crystal & case & functional & remark & thermodynamic charge transition level ε(0/-1) referenced to the GaAs valence band maximum [eV] \\
\hline
gallium vacancy near the interface of an Al$_{2}$O$_{3}$ layer on the Ga-terminated GaAs(001) surface & 9.0 Å into the GaAs from interface 2, the lower cation-terminated (001) face of GaAs against Al2O3, at a site bonded to 4 As & TASK & one site in one model; one charge is only metastable; the defect moves or rebonds away from this site; not converged with the cell's size; the same calculation in HSE06 missed its lab check & -0.47 \\